Computed values

Al$_5$GaAs$_3$I$_3$ in Cm, no. 8 by PBEsol+D3(BJ) (remark: doubtful: it includes the strain energy of another functional's geometry) => ΔH$_f$ -0.19 eV per atom